{"compound": "PoI4", "space_group": "C2/c, #15", "method": "HSE06+D3(BJ)", "calculated widest DOS gap near the Fermi level E_F [eV]": 2.317, "calculated energy gap between occupied and unoccupied states [eV]": 2.317}
{"compound": "ordered Ba0.25Sr0.5Ca0.25MgCoGa2", "space_group": "I4/mmm, #139", "method": "MACE-MPA-0 (machine-learned potential)", "transverse sound velocity v_t of the polycrystalline aggregate [km s⁻¹]": 2.470, "θ_D^el [K]": 295.1}
{"compound": "Ca3PdGa3Ge2", "space_group": "P31m", "method": "SOGGA", "electronic density of states near the Fermi level (within about 0.4 eV) [states/eV per atom]": 0.344}
{"compound": "Fe4Pt5Ni4", "space_group": "I4/m, #87", "method": "PET-OMat-S (machine-learned potential)", "polycrystalline shear modulus in the Voigt-Reuss-Hill approximation [GPa]": 93.82, "Young's modulus (Voigt–Reuss–Hill average) [GPa]": 191.0, "single-crystal elastic constant C11 [GPa]": 147.0, "single-crystal elastic constant C12 [GPa]": 22.04, "single-crystal elastic constant C13 [GPa]": 28.15, "single-crystal elastic constant C33 [GPa]": 143.7}